Compound, Space group, Case, Theory, Result
TiV2C3, P-3m1, -, r2SCAN, density 5.54 g/cm³; decomposition energy ΔEd (compound minus competing phases) 42 meV per atom; cohesive energy 6.83 eV atom⁻¹; density of states at the Fermi energy 0.42 per eV per atom
AgAl2As5Si2, "P2_1, no. 4", "temperature: 300, grain: 50", r2SCAN, "κL along c at 300 K (r2SCAN-BTE) 7.71 W m⁻¹ K⁻¹; bulk-normalised phonon thermal conductivity κph/κph,bulk at grain size d = 50 nm and T = 300 K (r2SCAN) 28 %"
H2Li2Pd, "I4/mmm, no. 139", -, r2SCAN, net spin moment 0.00 Bohr magnetons per atom
rock-salt scandium(III) nitride, -, -, "AMSET without the carriers' screening of phonons (r2SCAN's bands fitted to HSE06's, with spin-orbit coupling)", "AMSET electron drift mobility at T = 900 K 47 cm² V⁻¹ s⁻¹; AMSET power factor at 900 K and optimal electron doping 24.7 μW/(cm K²); Seebeck coefficient calculated with AMSET at 900 K and an electron concentration of 10¹⁹ cm⁻³ -360 μV/K; ZT at optimal n-type doping (T = 900 K, assumed κL) 1.05; AMSET-calculated n-type mobility at 900 K along the axis with the second-highest mobility 47 cm² V⁻¹ s⁻¹; polar optical phonon scattering rate of electrons in the pure crystal at 900 K 129.6 per ps"
B2 RuSc, -, -, r2SCAN with the coupling to phonons, Sommerfeld constant from r2SCAN with any spin-orbit coupling correction included 4.58 mJ/(mol K²)
CuAu-ordered Ga0.5Al0.5As, "P-4m2, no. 115", -, r2SCAN+rVV10, B0 76 GPa
As4Fe6O15, "P-1, no. 2", -, r2SCAN, density 3.96 g/cm³; decomposition energy ΔEd (compound minus competing phases) 47 meV per atom; cohesive energy 4.76 eV atom⁻¹
Be13LiLuPt3, "P3m1, no. 156", -, r2SCAN, density 8.13 g/cm³; decomposition energy ΔEd (compound minus competing phases) 34 meV per atom; cohesive energy 4.49 eV atom⁻¹
Gd3RuN4, Pmmm, -, "r2SCAN, with independent particles", extinction coefficient κ of the film at a wavelength of 193 nm 1.45; optical constant n of the film at a wavelength of 193 nm 2.27
BiCo2KSb2Ta2, "P3m1, no. 156", -, r2SCAN, average volume per atom 22.9 Å3/atom
Cs4Pb3Sn, "P-43n, no. 218", temperature: 300, "Boltzmann equation in PET-MAD, on a structure that the potential relaxed and DFT didn't", "coherence (tunnelling) conductivity normalised to total κL at 300 K (BTE, MLIP force constants) 39.00 %; proportion of heat-carrying phonon scattering due to 4-phonon interactions at 300 K (Peierls-Boltzmann equation, machine-learning force field) 11.0 %; κ-weighted median phonon MFP (MLIP, BTE, 300 K) 24.2 nm; a-axis lattice thermal conductivity at 300 K (BTE, machine-learned potential) 0.20 W m⁻¹ K⁻¹; b-axis lattice thermal conductivity at 300 K (machine-learned interatomic potential, phonon BTE) 0.20 W m⁻¹ K⁻¹; c-axis κ_lat at 300 K from Boltzmann transport with a machine-learned force field 0.20 W m⁻¹ K⁻¹"
Be19CrO20, P42/mmc, -, r2SCAN+U, min. optical phonon freq. 32 cm⁻¹
Al7Sb9, "F-43m, no. 216", -, r2SCAN+rVV10, average volume per atom 30.3 Å3/atom
AsBrGaH, "Pmn2_1, no. 31", -, r2SCAN+rVV10, formation energy per atom -0.43 eV atom⁻¹
Al2Ga2O8Sn, "C2/m, no. 12", -, r2SCAN, electronic part of the relative permittivity (εel) 3.34; lowest optical phonon frequency at Γ 115 cm⁻¹; max. Gamma-point phonon frequency (incl. LO/TO splitting) 812 cm⁻¹
FeSi2O5, Cccm, -, PBEsol+U, electronic part of the relative permittivity (εel) 2.64; min. optical phonon freq. 28 cm⁻¹; max. Gamma-point phonon frequency (incl. LO/TO splitting) 1259 cm⁻¹; Pekar factor 1/ε∞ − 1/ε_0 0.191